DFT results

With HSE06-D3//r²SCAN+rVV10, we obtain for SnCl4 adsorbed on amorphous SiO2 with 4.1 OH per nm² (coverage 0.69 per nm², intact) (remark: the same calculation in r2SCAN+rVV10 missed its lab check; one small patch, and a learned potential made the glass; the surface is metastable, as it has a lower form) an adsorption energy (negative if bound) of -0.83 eV.

With r²SCAN+rVV10//rev-vdW-DF2, we obtain for Ni(PF3)4 adsorbed on the Al(CH3)-precovered (4.9 nm⁻²), Al/Ni-terminated NiAl(110) surface (surface cell area 1.64 nm²) (remark: the same calculation in rev-vdW-DF2 missed its lab check on clean surfaces) an adsorption energy (negative if bound) of -0.74 eV and a change in adsorption energy from the clean surface (positive if weaker) of -0.23 eV.

Calculations on SiCl4* on mixed Ru/Si-terminated RuSi(110) (CsCl structure) with RPBE//rev-vdW-DF2 (remark: the same calculation in rev-vdW-DF2 missed its lab check) yield an adsorption energy (negative if bound) of 0.40 eV and a formation energy (against HCl(g), SiH4(g) and H2(g)) of -2.35 eV.

With r²SCAN+rVV10//rev-vdW-DF2, we obtain for MoO2Br adsorbed on Si-terminated Mo3Si(110) (remark: the same calculation in rev-vdW-DF2 missed its lab check) an adsorption energy (negative if bound) of -4.59 eV and a formation energy (against Mo(s), HBr(g), H2O(g) and H2(g)) of -2.72 eV.

Calculations on SiH(CH3)3 adsorbed on Ru(0001) precovered with 11.8 Si per nm² (1.02 nm² cell) with r²SCAN+rVV10//rev-vdW-DF2 (remark: the same calculation in rev-vdW-DF2 missed its lab check on clean surfaces; the surface itself rearranges; the layer rearranges into a lower form than its reference) yield an adsorption energy (negative if bound) of -0.51 eV.

With rev-vdW-DF2, we obtain for C2H6 adsorbed on Si-terminated tetragonal MoSi2(112) (remark: this method missed its lab check) an adsorption energy (negative if bound) of -0.24 eV and a formation energy (against CH4(g) and H2(g)) of 0.48 eV.

With rev-vdW-DF2//r²SCAN+rVV10, we obtain for Mo(CO)6 on fluorinated monoclinic ZrO2(-111) with 18.0 F/nm² (0.75 intact molecules per nm²) (remark: not checked against measurements; the surface is metastable, as it has a lower form; a bond of the surface opens) an adsorption energy (negative if bound) of -0.46 eV.

Calculations on SiH3Cl adsorbed on Si-terminated NiSi2(111) precovered with 2.6 dmap per nm² (1.54 nm² cell, dmap: 1-dimethylamino-2-propoxide) with rev-vdW-DF2 (remark: this method missed its lab check on clean surfaces; an adsorbed state may be short-lived) yield an adsorption energy (negative if bound) of -0.51 eV.

With RPBE-D3//r²SCAN+rVV10, we obtain for WF6/AlN(0001) with NH2 and NH3 on the top-layer Al atoms in a 3:1 ratio (1.00 intact molecules per nm²) (remark: not checked against measurements; the gap nearly closes, so it's sensitive to the cell and method; the slab has an unscreened polarization field) an adsorption energy (negative if bound) of -0.34 eV.

With RPBE//rev-vdW-DF2, we obtain for atomic Cl adsorbed on Si-terminated MnP-type RhSi(011) (axes b < a < c) (remark: the same calculation in rev-vdW-DF2 missed its lab check) an adsorption energy (negative if bound) of -3.30 eV and a formation energy (against HCl(g) and H2(g)) of -1.10 eV.

With r²SCAN+rVV10, we obtain for SiMe3(NMe2) adsorbed on Mo(110), with half a layer of O in threefold hollows (2×1) (0.89 intact molecules per nm²) (remark: not checked against measurements) an adsorption energy (negative if bound) of -0.92 eV.

Calculations on tBuCOOH adsorbed on β-Si3N4(0001) with 6.0 F and 6.0 NH per nm² (0.67 intact molecules per nm²) with RPBE-D3//r²SCAN+rVV10 (remark: not checked against measurements) yield an adsorption energy (negative if bound) of -0.69 eV.

With rev-vdW-DF2, we obtain for BH2OC(CH3)(CHC(CH3)(O)) adsorbed on Pt(111) (remark: this method missed its lab check) an adsorption energy (negative if bound) of -0.50 eV and a formation energy (against BH3(g), H2O(g), CH4(g) and H2(g)) of 3.05 eV.

Calculations on AlMe2(OiPr) adsorbed on Ir(111), with a quarter layer of O in fcc hollows (2×2) (coverage 0.98 per nm², intact) with vdW-DF2 (remark: not checked against measurements; counts from the monomer, though the vapour can be largely dimers; at best metastable, as a reacted form is lower in r2SCAN+rVV10) yield an adsorption energy (negative if bound) of -1.65 eV.

With optB88-vdW//rev-vdW-DF2, we obtain for SiFI3 adsorbed on Si-terminated C54-TiSi2(111) (remark: the same calculation in rev-vdW-DF2 missed its lab check) an adsorption energy (negative if bound) of -0.75 eV and a formation energy (against HF(g), SiH4(g), HI(g) and H2(g)) of -4.02 eV.

With HSE06-D3//r²SCAN+rVV10, we obtain for AlMe2(OiPr) adsorbed on hydroxylated monoclinic HfO2(-111), with 2.3 terminal OH, 2.3 bridging OH and 2.3 H2O per nm² (0.76 intact molecules per nm²) (remark: not checked against measurements; counts from the monomer, though the vapour can be largely dimers) an adsorption energy (negative if bound) of -2.40 eV.